DFT results

At the PBE level, AlAsInSb [Pmm2] (on the lattice of GaAlAsSb) shows a bulk elastic modulus of 76 GPa.